DFT results

Calculations on interstitial hydrogen in amorphous InGaZnO4 (168-atom supercell, sample 1, EF at the CBM, referenced to ½H2) with r²SCAN (remark: a learned potential made the glass; the activation energy is too high, to judge by measurements) yield a ΔEf(min) + ΔEm(long-range) for charge state +1 of 0.13 eV.